Computed values

Within PBEsol, ZnRuGa in Cmcm is found to have an average volume per atom of 14 Å³ per atom. Within PBEsol, MoVB<sub>4</sub> in Immm (remark: without LO-TO splitting) is found to have a highest phonon wavenumber at q = 0 (without LO–TO splitting) of 889 1/cm. Within LDA, NiCuTe in F-43m (under 20 GPa pressure) is found to have an average volume per atom of 14 Å³ per atom. Within r²SCAN, Sn<sub>5</sub>GeSi<sub>3</sub>C in Cm (under 1 GPa pressure) (remark: without LO-TO splitting) is found to have a highest phonon wavenumber at q = 0 (without LO–TO splitting) of 555 1/cm. Within LDA, YSc<sub>2</sub>InN in P4/mmm (uniaxially strained by +0.75% along [110]) (remark: without LO-TO splitting) is found to have a highest phonon wavenumber at q = 0 (without LO–TO splitting) of 503 1/cm. TaV<sub>2</sub>W<sub>2</sub>Mo in Amm2 (with the lattice vectors of TaNb<sub>2</sub>W<sub>2</sub>Mo) was studied in PBEsol, where its density of states N(E) averaged over approximately E<sub>F</sub> ± 0.2 eV equals 1.005 states/eV per atom, its polarization-averaged intraband plasma energy equals 5.866 eV and its directionally averaged resistivity–mean free path product equals 7.340 10⁻¹⁶ Ω m². K<sub>2</sub>Ag<sub>2</sub>ThS<sub>4</sub> in C2/m was studied in r²SCAN, where its formation energy equals -1.4 eV/atom. SnGe<sub>2</sub>Br<sub>6</sub> in C2/m was studied in rVV10, where its Hill shear modulus equals 8.32 GPa, its modulus of elasticity (Hill average) equals 21.89 GPa and its Poisson's ratio (Hill) equals 0.316. Within HSE06, MgLa<sub>2</sub>SiO<sub>6</sub> in C2/m is found to have a calculated bandgap energy of 5.2 eV. Within PBEsol, ZrPd<sub>2</sub> in I4/mmm is found to have a lowest optical phonon frequency at Γ (imaginary shown as negative) of 133.7 1/cm. Within LDA, ScP2 in P6/mmm is found to have a density of states N(E) averaged over approximately E<sub>F</sub> ± 0.2 eV of 0.487 states/eV per atom and a Fermi-surface average of v<sub>F</sub> of 7.957 10⁵ m/s. Within r²SCAN, CrMoNi<sub>8</sub> in P4/m is found to have an average volume per atom of 11 Å³ per atom. Within r²SCAN, SrMn2Sb2 in P-3m1 (-1% biaxial strain in the (0001) plane) (remark: not the ground state; doubtful: it relaxed to a cell whose proportions differ from the given one's by over 8%) is found to have a net magnetic moment μ of 2.0 μ_B/atom. Within PBEsol, NiCu in P-6m2 is found to have a room-temperature resistivity of 4 μΩ-cm. Within PBEsol, BaTiP<sub>2</sub>O<sub>8</sub> in P-3m1 is found to have a calculated lowest direct bandgap of 2.448 eV. Within PBEsol, Cs<sub>3</sub>F<sub>2</sub>Br in P-3m1 is found to have a calculated bandgap energy of 4.3 eV.